Calculated properties

FeMn2Si (space group F-43m) / PET-OMat-S (machine-learned potential) (remark: not the ground state) / bulk modulus: 223 GPa
GaTi4C2As (space group P-6m2) / PET-OMAD-S (machine-learned potential) / bulk modulus: 148 GPa